With rev-vdW-DF2, we obtain for a 6-atom W cluster on the bare α-MoO<sub>3</sub>(010) surface (most stable cluster geometry obtained, surface reaction not included) (remark: the same calculation in r2SCAN+rVV10 missed its lab check; may include a change of the surface itself; an atom lies within the surface; rests on an intact structure that is metastable against reacting with the surface) a ΔE of fission into supported clusters of size 3 and 3 of -1.86 eV.